Simulation summary

crystal, space group, method, conduction-band effective mass [m_0]
Al2NP, P-6m2, TPSS, 0.18